Computed values

At the LDA on r²SCAN+rVV10 geometries level, a freestanding ZrO2 membrane with (201) faces and 5 cation layers, derived from the antipolar orthorhombic Pbca polymorph (clean slab, indexed to a 10.1 × 5.3 × 5.1 Å bulk cell) (remark: not checked against measurements; it may have no barrier to the lower form; only metastable) shows a surface energy γ (mean of both faces) of 1.69 J/m², a ΔE vs. bulk monoclinic (P21/c) of 820.0 meV per cation and a vacuum-level difference ΔE_vac between the two sides (absolute value) of 0.24 eV.